Relaxed structures from a DFT study of these cases:
- an O vacancy with added H near the interface of nitrided SiO2 on the polar faces of 4H-SiC
- an O vacancy near the interface of nitrided SiO2 on the polar faces of 4H-SiC

They can include metastable forms and reference structures, such as a clean host or a free molecule. Learned potentials proposed many of the starting structures, and made any amorphous part.

A periodic cell (C83H4N13O61Si122, net moment 1 μB), relaxed in r2SCAN:
283
Lattice="11.0972 0 0 -0.4268 11.089 0 -0.4669 -0.38 26.8402" pbc="T T T"
C 6.662 6.04 0.163
C 7.996 0.678 0.535
C 2.028 2.044 0.716
C 3.297 7.292 0.718
C 0.226 7.937 0.697
C 10.158 2.919 0.773
N 8.35 8.767 0.819
N 4.993 1.39 0.93
C 1.234 5.047 0.856
N 5.367 9.672 0.868
N 2.433 10.248 0.947
N 10.536 10.954 0.883
N 7.138 3.491 0.971
N 4.183 4.26 0.954
N 9.294 5.779 0.984
Si 7.998 7.021 1.207
Si 7.095 10.001 1.231
Si 9.733 1.119 1.294
Si 5.876 4.696 1.288
Si 10.028 9.268 1.266
Si 1.56 0.315 1.359
Si 6.689 1.841 1.361
Si 3.746 2.585 1.365
Si 0.777 3.321 1.42
Si 8.812 4.087 1.427
Si 2.959 5.506 1.423
Si 4.974 8.01 1.351
Si 1.99 8.555 1.362
Si 4.104 10.802 1.376
Si -0.144 6.23 1.462
C 1.559 0.374 3.249
C 9.675 1.127 3.2
C 6.698 1.837 3.246
C 5.851 4.846 3.196
C 7.925 7.034 3.152
C 4.949 7.807 3.235
C 1.974 8.501 3.245
C 10.101 9.229 3.183
C 7.115 10.021 3.164
C 3.697 2.592 3.256
C 0.739 3.329 3.287
C 8.828 4.072 3.286
C 2.872 5.563 3.286
C -0.129 6.278 3.308
C 4.115 10.742 3.261
Si 9.65 7.522 3.842
Si 6.684 8.287 3.822
Si 8.821 10.479 3.828
Si 6.258 0.13 3.878
Si 3.267 0.875 3.898
Si 0.286 1.602 3.88
Si 8.396 2.341 3.881
Si 5.417 3.098 3.859
Si 2.443 3.83 3.909
Si 10.539 4.554 3.914
Si 7.54 5.325 3.861
Si 4.576 6.068 3.87
Si 1.578 6.786 3.906
Si 3.676 9.025 3.891
Si 0.694 9.734 3.868
C 9.661 7.53 5.749
C 6.687 8.278 5.743
C 8.821 10.479 5.738
C 6.261 0.132 5.778
C 3.274 0.877 5.789
C 0.287 1.607 5.772
C 8.401 2.347 5.773
C 5.423 3.102 5.759
C 2.435 3.836 5.791
C 10.537 4.565 5.791
C 7.543 5.324 5.76
C 4.573 6.061 5.766
C 1.575 6.791 5.793
C 3.69 9.012 5.789
C 0.706 9.735 5.767
Si 1.565 0.37 6.394
Si 9.677 1.107 6.384
Si 6.694 1.861 6.399
Si 3.718 2.605 6.399
Si 0.724 3.335 6.401
Si 8.818 4.085 6.386
Si 5.843 4.827 6.399
Si 2.868 5.564 6.403
Si -0.146 6.304 6.389
Si 7.962 7.045 6.392
Si 4.985 7.784 6.399
Si 1.989 8.514 6.421
Si 10.096 9.251 6.39
Si 7.116 9.993 6.391
Si 4.126 10.733 6.416
C 1.572 0.366 8.276
C 9.678 1.104 8.265
C 6.693 1.865 8.294
C 3.725 2.607 8.282
C 0.726 3.339 8.283
C 8.815 4.091 8.264
C 5.839 4.824 8.294
C 2.87 5.565 8.285
C -0.146 6.312 8.273
C 7.97 7.043 8.293
C 4.983 7.778 8.297
C 1.992 8.513 8.319
C 10.105 9.257 8.291
C 7.115 9.993 8.29
C 4.128 10.731 8.312
Si -0.129 -0.107 8.925
Si 7.974 0.63 8.923
Si 4.987 1.37 8.935
Si 2.025 2.082 8.882
Si 10.082 2.84 8.857
Si 7.12 3.595 8.925
Si 4.136 4.331 8.94
Si 1.154 5.099 8.881
Si 9.256 5.806 8.921
Si 6.263 6.548 8.933
Si 3.279 7.282 8.95
Si 0.279 8.023 8.944
Si 8.4 8.771 8.929
Si 5.409 9.496 8.939
Si 2.418 10.237 8.953
C 2.038 2.072 10.746
C 10.078 2.84 10.71
C 1.158 5.112 10.747
C -0.118 -0.095 10.835
C 7.978 0.637 10.825
C 4.984 1.371 10.833
C 7.129 3.601 10.824
C 9.264 5.805 10.828
C 6.268 6.548 10.834
C 8.405 8.782 10.828
C 5.405 9.487 10.844
C 4.14 4.333 10.855
C 3.272 7.274 10.861
C 0.27 8.021 10.857
C 2.415 10.232 10.867
Si 0.724 3.339 11.15
Si 9.7 1.147 11.431
Si 6.691 1.877 11.442
Si 8.857 4.068 11.434
Si 7.983 7.051 11.436
Si 1.582 0.398 11.502
Si 3.697 2.604 11.465
Si 5.859 4.826 11.479
Si 2.838 5.545 11.492
Si -0.129 6.28 11.488
Si 4.979 7.755 11.493
Si 1.976 8.498 11.49
Si 10.109 9.283 11.475
Si 7.111 10.003 11.453
Si 4.132 10.731 11.465
C 0.729 3.334 12.876
C 9.719 1.175 13.332
C 6.677 1.89 13.315
C 7.994 7.064 13.305
C 7.103 10.015 13.344
C 3.684 2.616 13.379
C 8.896 4.055 13.356
C 5.901 4.838 13.399
C 2.822 5.508 13.441
C 4.963 7.728 13.419
C 1.962 8.489 13.379
C 10.107 9.317 13.388
C 4.131 10.718 13.36
C 1.587 0.422 13.499
C -0.133 6.258 13.45
Si 0.352 1.843 13.901
Si 8.401 2.363 13.927
Si 2.207 3.74 13.897
Si -0.38 4.387 13.903
Si 7.662 5.337 13.931
Si 3.679 8.988 13.936
Si 8.799 10.559 13.946
Si 6.249 0.167 13.956
Si 3.33 0.894 14.021
Si 5.418 3.135 14
Si 9.672 7.59 13.965
Si 6.694 8.27 13.975
Si 4.552 5.969 14.069
Si 1.562 6.736 14.1
Si 0.712 9.75 14.076
C 0.725 3.302 15.198
O 7.965 5.459 15.547
H 6.708 8.263 15.456
O 3.641 0.981 15.65
O 8.389 2.196 15.569
O 3.485 8.951 15.562
O 8.553 10.741 15.583
N 6.298 0.42 15.705
O 4.572 5.695 15.716
N 9.507 7.784 15.682
N 5.375 3.116 15.766
N 0.733 9.439 15.827
N 1.632 6.806 15.886
Si 7.925 0.759 16.199
Si 5.058 1.48 16.318
H 0.707 3.276 16.287
Si 2.131 8.452 16.305
Si 9.003 6.322 16.443
O 10.376 5.45 16.72
Si -0.624 8.791 16.715
Si 5.033 4.51 16.755
Si 0.615 6.274 17.216
O 6.162 5.166 17.737
O 0.022 7.702 17.748
O 7.934 0.866 17.779
O 8.264 6.761 17.782
O 2.582 8.449 17.835
O 9.771 9.719 17.844
O 4.922 1.547 17.942
O 3.941 3.958 17.868
Si 6.92 6.336 18.557
O 1.147 5.679 18.656
O 5.997 7.662 18.707
Si 4.027 2.624 18.802
O 0.323 0.662 18.851
O 2.548 2.015 19.024
Si 10.039 10.49 19.238
Si 7.646 0.391 19.286
O 6.067 10.331 19.341
Si 2.489 8.87 19.377
O 2.118 10.443 19.413
Si 1.756 0.756 19.609
Si 5.566 8.827 19.749
O 9.037 -0.202 19.817
O 7.491 5.81 19.971
O 3.975 8.769 19.988
O 7.418 1.745 20.138
Si 0.725 6.389 20.097
O 1.451 7.862 20.122
O 4.639 2.867 20.277
O 10.188 6.227 20.284
O -0.354 9.815 20.575
Si 8.827 5.497 20.837
O 8.989 3.867 20.88
O 1.439 0.864 21.21
O 6.235 8.424 21.155
Si 7.964 2.692 21.347
O 1.334 5.683 21.436
Si 5.186 2.674 21.789
O 6.623 3.417 21.92
Si 0.242 10.658 21.854
O 5.484 1.115 22.156
O 7.666 10.328 22.189
O 8.486 6.008 22.331
O 8.671 1.777 22.485
Si 6.609 9.164 22.523
O 10.564 0.013 22.815
O 1.302 9.88 22.81
O 4.138 3.21 22.883
Si 9.002 0.28 23.014
Si 1.46 5.827 23.04
O 5.326 9.83 23.24
Si 5.307 0.264 23.521
O 2.553 6.943 23.483
O 7.232 8.074 23.492
O 1.981 4.434 23.643
Si 7.739 6.566 23.635
O 0.047 6.178 23.746
O 3.739 0.264 23.823
O 6.524 5.628 24.14
Si 3.313 3.707 24.175
Si 2.094 10.361 24.152
O 8.633 -0.007 24.582
O 6.158 0.883 24.775
O 8.783 6.67 24.845
Si 3.127 7.552 24.864
O 2.71 9.095 24.927
O 4.289 4.678 25.036
O 4.723 7.311 25.007
O 1.556 0.127 25.122
O 2.711 2.528 25.111
Si 10.24 6.073 25.087
O -0.004 2.171 25.188
O 8.307 2.365 25.326
Si 5.398 5.849 25.29
O 10.008 4.48 25.396
Si 7.619 0.868 25.512
Si 1.464 1.649 25.68
Si 9.775 2.918 25.792
O -0.181 7.137 26.138
O 2.522 6.753 26.15
H 6.931 4.968 26.545
H 0.812 4.666 26.606

A periodic cell (C83H4N13O61Si122, net moment 1 μB), relaxed in r2SCAN:
283
Lattice="11.0972 0 0 -0.4268 11.089 0 -0.4669 -0.38 26.8402" pbc="T T T"
C 6.446 7.072 0.133
C 7.993 0.72 0.536
C 2.012 2.048 0.723
C 3.309 7.291 0.664
C 0.242 7.954 0.688
C 10.132 2.955 0.773
C 1.208 5.059 0.846
N 4.99 1.382 0.927
N 7.091 3.575 0.949
N 9.238 5.825 0.949
N 8.418 8.858 0.866
N 5.401 9.641 0.861
N 2.448 10.252 0.942
N 10.553 10.988 0.887
N 4.122 4.221 0.995
Si 8.034 7.115 1.221
Si 5.051 7.906 1.185
Si 7.116 10.05 1.247
Si 9.735 1.15 1.294
Si 6.675 1.884 1.346
Si 2.01 8.551 1.337
Si 10.071 9.313 1.282
Si 1.573 0.324 1.359
Si 3.721 2.553 1.386
Si 0.76 3.334 1.42
Si 8.768 4.137 1.405
Si 5.772 4.656 1.446
Si 2.938 5.511 1.41
Si -0.166 6.251 1.443
Si 4.131 10.778 1.367
C 5.002 7.764 3.131
C 9.682 1.137 3.2
C 6.702 1.847 3.237
C 7.938 7.043 3.156
C 1.995 8.492 3.226
C 10.127 9.237 3.194
C 7.129 10.032 3.171
C 1.571 0.37 3.25
C 3.698 2.57 3.276
C 0.739 3.332 3.285
C 8.821 4.086 3.272
C 5.836 4.792 3.307
C 2.872 5.562 3.278
C -0.133 6.281 3.292
C 4.134 10.73 3.252
Si 9.661 7.528 3.846
Si 6.694 8.289 3.809
Si 3.716 8.994 3.84
Si 8.837 10.486 3.83
Si 6.271 0.132 3.874
Si 3.276 0.854 3.903
Si 0.296 1.601 3.879
Si 8.399 2.35 3.875
Si 5.412 3.063 3.906
Si 2.446 3.824 3.908
Si 10.536 4.557 3.905
Si 7.54 5.326 3.875
Si 4.578 6.06 3.871
Si 1.581 6.782 3.893
Si 0.719 9.73 3.869
C 6.691 8.274 5.734
C 8.831 10.478 5.739
C 6.271 0.131 5.775
C 3.281 0.862 5.793
C 0.294 1.602 5.772
C 8.404 2.348 5.771
C 5.423 3.08 5.792
C 2.441 3.83 5.791
C 10.539 4.563 5.786
C 7.549 5.323 5.768
C 4.573 6.06 5.768
C 1.576 6.784 5.784
C 9.668 7.528 5.75
C 3.711 8.993 5.755
C 0.721 9.728 5.766
Si 1.572 0.362 6.396
Si 9.683 1.106 6.383
Si 6.701 1.851 6.411
Si 3.718 2.592 6.411
Si 0.728 3.332 6.399
Si 8.823 4.083 6.388
Si 5.844 4.819 6.4
Si 2.869 5.56 6.401
Si -0.142 6.3 6.388
Si 7.968 7.044 6.393
Si 4.993 7.777 6.397
Si 2.004 8.505 6.408
Si 10.107 9.248 6.389
Si 7.124 9.989 6.387
Si 4.136 10.719 6.405
C 1.576 0.36 8.277
C 9.682 1.101 8.265
C 6.7 1.857 8.302
C 3.725 2.599 8.29
C 0.729 3.335 8.282
C 8.819 4.087 8.266
C 5.842 4.819 8.296
C 2.873 5.56 8.284
C -0.142 6.307 8.271
C 7.974 7.041 8.293
C 4.989 7.774 8.296
C 2.002 8.507 8.311
C 10.111 9.253 8.29
C 7.121 9.988 8.288
C 4.134 10.721 8.305
Si -0.124 -0.111 8.926
Si 7.98 0.624 8.927
Si 4.991 1.361 8.936
Si 2.026 2.076 8.886
Si 10.085 2.836 8.859
Si 7.124 3.59 8.927
Si 4.138 4.325 8.942
Si 1.157 5.095 8.881
Si 9.26 5.803 8.92
Si 6.267 6.543 8.934
Si 3.284 7.276 8.948
Si 0.286 8.018 8.94
Si 8.405 8.767 8.929
Si 5.415 9.49 8.939
Si 2.424 10.231 8.95
C 2.038 2.067 10.75
C 10.08 2.836 10.711
C 1.16 5.107 10.748
C -0.115 -0.1 10.836
C 7.982 0.631 10.828
C 4.986 1.364 10.835
C 7.131 3.596 10.827
C 9.266 5.801 10.828
C 6.27 6.543 10.835
C 8.408 8.777 10.828
C 5.408 9.483 10.845
C 4.141 4.327 10.856
C 3.275 7.27 10.861
C 0.275 8.017 10.855
C 2.418 10.227 10.867
Si 0.726 3.334 11.153
Si 9.703 1.143 11.434
Si 6.694 1.871 11.444
Si 8.859 4.064 11.436
Si 7.985 7.047 11.436
Si 1.585 0.393 11.504
Si 3.699 2.598 11.467
Si 5.86 4.821 11.48
Si 2.84 5.541 11.493
Si -0.126 6.277 11.488
Si 4.981 7.75 11.494
Si 1.979 8.493 11.491
Si 10.113 9.278 11.475
Si 7.114 9.998 11.456
Si 4.135 10.725 11.468
C 0.73 3.33 12.879
C 9.721 1.171 13.335
C 6.678 1.885 13.317
C 7.994 7.06 13.305
C 7.104 10.011 13.347
C 3.685 2.611 13.382
C 8.896 4.052 13.359
C 5.901 4.833 13.4
C 2.822 5.504 13.441
C -0.133 6.254 13.45
C 4.963 7.724 13.421
C 1.962 8.484 13.381
C 10.108 9.312 13.388
C 4.131 10.713 13.365
C 1.589 0.417 13.503
Si 0.353 1.839 13.903
Si 8.403 2.36 13.929
Si 2.208 3.736 13.898
Si -0.379 4.383 13.906
Si 7.66 5.333 13.932
Si 3.678 8.983 13.941
Si 8.8 10.554 13.947
Si 6.249 0.163 13.961
Si 3.332 0.89 14.027
Si 5.419 3.131 14.003
Si 9.671 7.586 13.967
Si 6.694 8.265 13.976
Si 4.552 5.965 14.07
Si 1.561 6.732 14.1
Si 0.712 9.745 14.08
C 0.727 3.299 15.201
O 7.954 5.458 15.549
H 6.708 8.257 15.458
O 8.391 2.193 15.571
O 3.48 8.943 15.567
O 8.554 10.738 15.585
N 6.299 0.419 15.71
O 3.644 0.978 15.657
O 4.57 5.692 15.718
N 9.5 7.782 15.683
N 5.375 3.115 15.77
N 0.728 9.432 15.831
N 1.626 6.799 15.887
Si 7.927 0.756 16.201
Si 5.06 1.48 16.326
H 0.709 3.274 16.29
Si 2.125 8.443 16.309
Si 8.993 6.32 16.443
O 10.365 5.445 16.712
Si -0.631 8.786 16.718
Si 5.03 4.509 16.758
Si 0.604 6.266 17.211
O 6.157 5.164 17.743
O 0.014 7.693 17.748
O 7.937 0.861 17.78
O 8.259 6.757 17.785
O 2.571 8.433 17.841
O 3.937 3.959 17.872
O 9.762 9.71 17.851
O 4.93 1.556 17.953
Si 6.914 6.335 18.562
O 1.125 5.661 18.651
O 5.99 7.662 18.705
O 0.311 0.658 18.846
Si 4.021 2.627 18.811
O 2.547 2 19.01
Si 10.027 10.488 19.242
Si 7.636 0.39 19.285
O 6.055 10.332 19.338
Si 2.473 8.854 19.382
O 2.096 10.426 19.415
Si 1.747 0.749 19.6
Si 5.553 8.827 19.745
O 9.025 -0.205 19.822
O 7.481 5.811 19.979
O 3.963 8.765 19.986
O 7.405 1.747 20.131
Si 0.709 6.366 20.095
O 1.443 7.836 20.13
O 4.603 2.886 20.299
O 10.17 6.228 20.297
O -0.363 9.82 20.582
O 8.985 3.865 20.887
Si 8.811 5.495 20.852
O 1.43 0.875 21.199
O 6.22 8.424 21.151
Si 7.953 2.691 21.342
O 1.312 5.622 21.418
Si 5.179 2.705 21.804
O 6.621 3.439 21.905
Si 0.234 10.674 21.853
O 5.475 1.145 22.159
O 7.679 10.288 22.204
O 8.454 5.997 22.348
O 8.637 1.76 22.48
Si 6.584 9.154 22.526
O 10.557 0.035 22.813
O 1.298 9.91 22.813
O 4.184 3.26 22.94
Si 8.99 0.27 23.015
Si 1.43 5.831 23.016
O 5.311 9.856 23.226
O 2.389 7.071 23.401
Si 5.299 0.288 23.52
O 7.151 8.042 23.503
O 2.074 4.53 23.697
O 0.003 6.109 23.716
Si 7.744 6.567 23.666
O 3.732 0.299 23.825
Si 3.369 3.753 24.244
Si 2.086 10.396 24.153
O 6.607 5.593 24.284
O 8.625 -0.008 24.585
O 4.648 7.269 24.686
O 6.154 0.893 24.777
O 8.823 6.779 24.829
Si 3.068 7.58 24.77
O 2.703 9.132 24.932
O 1.546 0.168 25.115
O 2.716 2.568 25.138
Si 10.236 6.093 25.081
O 0.002 2.228 25.197
O 4.365 4.666 25.161
O 8.306 2.372 25.315
Si 5.386 5.936 25.292
O 9.95 4.513 25.408
Si 7.617 0.881 25.508
Si 1.463 1.684 25.688
Si 9.758 2.945 25.793
O 2.555 6.749 26.082
O -0.15 7.139 26.128
H 6.281 7.593 26.391
H 0.792 4.671 26.596

A periodic cell (C83H4N13O61Si122, charge +1), relaxed in r2SCAN:
283
Lattice="11.0972 0 0 -0.4268 11.089 0 -0.4669 -0.38 26.8402" pbc="T T T"
C 6.159 6.436 0.415
C 8.003 0.703 0.527
C 2.031 2.05 0.707
C 3.296 7.28 0.689
C 0.253 7.952 0.684
C 10.144 2.951 0.766
C 1.23 5.049 0.842
N 5.43 9.562 0.837
N 5.017 1.371 0.905
N 7.116 3.599 0.92
N 8.402 8.791 0.867
N 2.467 10.245 0.932
N 10.562 10.978 0.877
N 4.18 4.258 0.958
N 9.269 5.834 0.985
Si 5.032 7.862 1.228
Si 7.114 10.027 1.245
Si 9.743 1.142 1.29
Si 6.693 1.89 1.33
Si 5.835 4.739 1.337
Si 2.019 8.554 1.345
Si 10.097 9.309 1.28
Si 4.151 10.758 1.348
Si 1.595 0.324 1.354
Si 3.756 2.569 1.354
Si 0.775 3.325 1.414
Si 8.794 4.118 1.418
Si 2.951 5.502 1.42
Si 8.22 7.142 1.437
Si -0.109 6.25 1.456
C 5.013 7.77 3.148
C 1.591 0.375 3.239
C 9.699 1.136 3.192
C 6.724 1.861 3.217
C 3.722 2.585 3.244
C 5.87 4.843 3.219
C 7.968 7.054 3.239
C 2.01 8.496 3.228
C 10.143 9.239 3.189
C 7.145 10.033 3.163
C 4.159 10.731 3.231
C 0.756 3.332 3.277
C 8.843 4.088 3.274
C 2.892 5.559 3.278
C -0.105 6.283 3.3
Si 6.697 8.311 3.841
Si 3.728 9.005 3.849
Si 8.853 10.492 3.833
Si 6.288 0.146 3.865
Si 3.301 0.865 3.885
Si 0.314 1.603 3.877
Si 8.42 2.35 3.875
Si 5.436 3.095 3.865
Si 2.464 3.824 3.905
Si 10.561 4.556 3.913
Si 7.559 5.313 3.893
Si 4.597 6.062 3.873
Si 1.609 6.785 3.904
Si 9.719 7.542 3.892
Si 0.741 9.74 3.872
C 6.705 8.282 5.743
C 8.847 10.48 5.735
C 6.287 0.139 5.762
C 3.302 0.87 5.774
C 0.311 1.605 5.764
C 8.423 2.351 5.763
C 5.444 3.1 5.756
C 2.457 3.832 5.782
C 10.557 4.567 5.785
C 7.564 5.324 5.77
C 4.593 6.062 5.762
C 1.597 6.788 5.786
C 9.692 7.534 5.769
C 3.726 9 5.753
C 0.737 9.734 5.762
Si 1.592 0.369 6.393
Si 9.701 1.11 6.384
Si 6.716 1.863 6.4
Si 3.739 2.6 6.398
Si 0.746 3.333 6.401
Si 8.841 4.083 6.393
Si 5.86 4.824 6.405
Si 2.888 5.56 6.404
Si -0.118 6.3 6.401
Si 7.983 7.048 6.402
Si 5.005 7.781 6.404
Si 2.02 8.511 6.414
Si 10.126 9.259 6.401
Si 7.139 10 6.393
Si 4.153 10.727 6.403
C 1.593 0.364 8.269
C 9.697 1.104 8.26
C 6.713 1.863 8.288
C 3.743 2.603 8.275
C 0.744 3.337 8.277
C 8.834 4.09 8.263
C 5.856 4.822 8.292
C 2.888 5.562 8.28
C -0.126 6.309 8.274
C 7.988 7.044 8.292
C 5.001 7.776 8.293
C 2.015 8.511 8.308
C 10.126 9.259 8.291
C 7.134 9.993 8.284
C 4.148 10.725 8.297
Si -0.109 -0.106 8.928
Si 7.993 0.629 8.924
Si 5.005 1.365 8.932
Si 2.043 2.079 8.882
Si 10.1 2.839 8.86
Si 7.137 3.593 8.927
Si 4.152 4.326 8.941
Si 1.172 5.096 8.884
Si 9.274 5.805 8.925
Si 6.279 6.546 8.936
Si 0.3 8.022 8.945
Si 8.419 8.772 8.931
Si 5.427 9.494 8.939
Si 2.438 10.235 8.95
Si 3.296 7.279 8.951
C 2.051 2.069 10.742
C 10.091 2.837 10.708
C 1.171 5.108 10.746
C -0.104 -0.097 10.832
C 7.993 0.634 10.821
C 4.998 1.365 10.827
C 7.143 3.598 10.821
C 9.277 5.802 10.826
C 6.28 6.545 10.831
C 8.419 8.779 10.824
C 5.419 9.484 10.839
C 4.152 4.328 10.85
C 3.285 7.271 10.858
C 0.285 8.018 10.853
C 2.429 10.228 10.861
Si 0.738 3.335 11.152
Si 9.714 1.144 11.433
Si 6.704 1.873 11.441
Si 8.87 4.065 11.437
Si 7.995 7.048 11.436
Si 1.595 0.394 11.503
Si 3.71 2.599 11.464
Si 5.87 4.822 11.478
Si 2.851 5.541 11.494
Si -0.116 6.277 11.49
Si 4.991 7.752 11.494
Si 1.989 8.495 11.492
Si 10.123 9.28 11.476
Si 7.124 10 11.453
Si 4.145 10.725 11.465
C 0.739 3.329 12.876
C 9.729 1.171 13.331
C 6.687 1.885 13.311
C 8 7.059 13.301
C 7.113 10.011 13.34
C 3.693 2.61 13.374
C 8.904 4.052 13.358
C 5.907 4.832 13.393
C 2.83 5.504 13.438
C -0.127 6.253 13.447
C 4.971 7.724 13.418
C 1.969 8.483 13.379
C 10.115 9.311 13.386
C 4.139 10.711 13.358
C 1.596 0.416 13.497
Si 0.362 1.839 13.901
Si 8.41 2.359 13.928
Si 2.217 3.735 13.896
Si -0.371 4.383 13.906
Si 7.663 5.333 13.929
Si 3.684 8.982 13.941
Si 8.808 10.554 13.944
Si 6.258 0.161 13.953
Si 3.339 0.888 14.018
Si 5.426 3.129 13.997
Si 9.675 7.585 13.967
Si 6.702 8.266 13.974
Si 4.56 5.964 14.067
Si 1.566 6.729 14.098
Si 0.718 9.743 14.079
C 0.737 3.298 15.198
O 7.94 5.461 15.546
H 6.714 8.262 15.455
O 3.647 0.973 15.644
O 8.396 2.189 15.569
O 3.48 8.938 15.566
O 8.562 10.736 15.581
N 6.306 0.413 15.699
O 4.58 5.688 15.713
N 9.491 7.782 15.682
N 5.382 3.108 15.761
N 0.728 9.427 15.829
N 1.622 6.791 15.883
Si 7.931 0.752 16.196
Si 5.065 1.472 16.311
H 0.72 3.272 16.287
Si 2.125 8.435 16.306
Si 8.982 6.319 16.443
O 10.355 5.442 16.696
Si -0.636 8.786 16.715
Si 5.031 4.499 16.751
Si 0.591 6.261 17.204
O 0.004 7.689 17.744
O 7.931 0.853 17.777
O 3.923 3.943 17.847
O 6.151 5.143 17.75
O 8.252 6.738 17.796
O 2.568 8.407 17.838
O 9.753 9.707 17.848
O 4.923 1.538 17.934
Si 6.901 6.321 18.566
O 1.084 5.653 18.655
O 5.969 7.644 18.699
Si 4.005 2.607 18.777
O 0.281 0.662 18.858
O 2.53 1.985 18.985
Si 10.004 10.483 19.241
Si 7.613 0.371 19.274
O 6.032 10.314 19.324
Si 2.453 8.841 19.374
O 2.068 10.412 19.387
Si 1.731 0.739 19.584
Si 5.529 8.811 19.733
O 8.997 -0.226 19.827
O 7.454 5.81 19.997
O 3.94 8.755 19.991
O 7.367 1.72 20.132
Si 0.67 6.367 20.09
O 1.412 7.834 20.125
O 4.6 2.854 20.26
O 10.134 6.214 20.341
O -0.383 9.812 20.58
O 8.943 3.837 20.897
Si 8.772 5.468 20.875
O 6.204 8.41 21.138
O 1.442 0.856 21.193
Si 7.916 2.657 21.345
O 1.294 5.631 21.409
Si 5.14 2.655 21.767
Si 0.231 10.663 21.84
O 6.577 3.389 21.926
O 5.42 1.098 22.151
O 7.704 10.214 22.236
O 8.389 5.911 22.396
O 8.599 1.716 22.479
Si 6.571 9.111 22.522
O 10.565 0.037 22.811
O 1.288 9.883 22.802
O 4.088 3.21 22.855
Si 8.994 0.237 23.011
Si 1.401 5.796 23.004
O 5.307 9.824 23.23
O 2.474 6.932 23.44
Si 5.284 0.251 23.52
O 7.071 7.966 23.503
O 1.92 4.416 23.644
O -0.002 6.163 23.718
Si 7.696 6.518 23.706
O 3.727 0.239 23.878
Si 3.252 3.675 24.141
Si 2.055 10.355 24.154
O 6.577 5.566 24.426
O 8.643 -0.02 24.593
O 6.158 0.874 24.761
Si 3.047 7.538 24.812
O 8.794 6.76 24.85
O 4.655 7.294 24.868
O 2.627 9.07 24.938
O 4.221 4.64 25.029
O 1.507 0.118 25.122
O 2.687 2.501 25.094
Si 10.226 6.1 25.075
O -0.018 2.204 25.189
O 8.298 2.369 25.314
Si 5.248 5.845 25.291
O 9.958 4.516 25.416
Si 7.621 0.87 25.487
Si 1.437 1.641 25.671
Si 9.753 2.94 25.78
O 2.528 6.699 26.118
O -0.16 7.144 26.13
H 0.812 4.673 26.592
H 6.722 6.157 26.82
